compound & symmetry & case & theory & remark & result & experiment \\
\hline
Al5InN6 & P31m & - & MACE-MPA-0 (machine-learned potential) & - & mean atomic volume 11 A^3/atom & - \\
PtNiSi & I-4m2 & (100) surface, 9.7 Å film & PBE & - & WF 5.0 eV & - \\
ordered W$_{0.5}$Mo$_{0.5}$N & P3m1, #156 & - & PBEsol & - & mean atomic volume 12 A^3/atom & - \\
diamond-cubic Ge & Fd-3m & Si substituting for Ge, 1 in 32 & optB86b-vdW & doubtful: it includes the strain energy of another functional's geometry & ΔE$_{sub}$ 0.1 eV & - \\
Mo3Re & P4/mmm & - & SevenNet-l3i5 (machine-learned potential) & - & compression modulus 297 GPa & - \\
As$_{3}$GaIn$_{2}$ & Imm2, #44 & (100) slab, 6.3 Å thick film & AM05 & - & calculated direct band gap 0.872 eV & - \\
SC16 GaAs & Pa-3 & (110) surface, 7.3 Å film & r2SCAN & doubtful: the cells may differ in a second way, such as a distortion that only some of them made, so their differences needn't come from the stated change & E$_{vac}$ − E$_{VBM}$ 5.0 eV & GaAs (zinc blende, F-43m): ionisation energy = 5.5 eV (single crystal, (110) face, cleaved in UHV) \\
moncheite (platinum ditelluride) & - & - & LDA & doubtful & mean density of states in a window of roughly ±0.4 eV centred on E$_{F}$ 0.395 states/eV per atom & - \\
Cs2MoTlF6 & Fm-3m & (110) surface, 6.8 Å film & r2SCAN+D3(BJ) & - & magnetization M 0.3 μ_B/atom & - \\
Tl2CO & P3m1, trigonal & N_O defect, 1 of 9 replaced & PBEsol & - & mean density of states in a window of roughly ±0.4 eV centred on E$_{F}$ 0.201 states/eV per atom & - \\
S$_{4}$SbTl$_{3}$ & I$\bar{4}$3m, #217 & - & PBE & doubtful & m$_{e}$* 0.45 m_0 & - \\
AlB$_{2}$N$_{3}$ & Cmc2$_{1}$, #36 & neutral interstitial N, 48-atom supercell, elemental reference states & LDA & doubtful: it includes the strain energy of another functional's geometry & energy of formation 3.3 eV & - \\